When an O atom (bonded to C and Si; one of 2 alike) of intact adsorbed Si(OMe)4 on adsorbate-free Cu(111) (1.14 nm⁻² coverage) is calculated with r²SCAN ΔSCF on r²SCAN+rVV10 geometries (remark: not checked against measurements), the initial-state part of the O 1s shift (relative to O bonded to C and Si in gaseous Si(OMe)4, after adding the adsorbate-free surface's work function) is 1.50 eV. We ran r²SCAN ΔSCF on r²SCAN+rVV10 geometries on a surface O atom (bonded to 3 Cu, and to Si of the adsorbate; 0.3 Å above the adsorbate-free surface's top heavy atom) beside reacted Si2Cl6 (split into Cl4Si2 (on Cu and O) and 2 × Cl (on Cu)) on clean Cu$_2$O(111) slab (0.81 nm⁻² coverage) (remark: its lab check passed, but had no case like this; another termination may be more stable; the surface is metastable, as it has a lower form; other products may be lower) and found that its ΔBE_initial(O 1s) vs. substrate peak is -0.23 eV. We ran PBEsol ΔSCF on HSE06 geometries on an O atom (bonded to 4 Hf at 2.17 to 2.24 Å; 3.1 Å from the defect's centre; 2.6 Å into the monoclinic HfO2 from the interface) at an O vacancy (charge -1; spin moment 1 μB; 0.8 Å into the monoclinic HfO2 from the interface) in a stack of monoclinic HfO$_2$(001) film on an amorphous SiO$_2$ substrate (remark: atoms' shifts narrowly missed their lab check; one small model of the interface) and found that its initial-state component of the O 1s CLS vs. the mean line in the interior of pristine m-HfO$_2$ is -0.24 eV and its final-state contribution to the O 1s core-level shift relative to the average line inside defect-free monoclinic HfO$_2$ is 0.00 eV. When an O atom (bonded to Mo) of intact adsorbed MoO2Cl2 on uncovered (111) face of Y$_2$O$_3$ in its bixbyite form (0.52 nm⁻² coverage) is calculated with r²SCAN ΔSCF on r²SCAN+rVV10 geometries (remark: its lab check passed, but had no case like this; partly dissociated, with a bond stretched by over 18%; at best metastable, as a reacted form is lower), the ΔBE_initial(O 1s) vs. substrate peak is 2.52 eV. When an O atom (in CHFeO2; bonded to C and Fe; accepting an H bond from O; one of 2 alike) of the adsorbed product of the step O-Fe(C5H5)* + HCOOH → O-Fe(O2CH)* + CpH (earlier: FeCp2 binds at O-H and loses Cp as CpH) on α-cristobalite SiO2(101) with 4.9 single silanols per nm² (coverage 0.61 per nm²) is calculated with r²SCAN ΔSCF on r²SCAN+rVV10 geometries (remark: its lab check passed, but had no case like this; the product may have lower forms), the ΔBE_initial(O 1s) vs. substrate peak is 0.08 eV.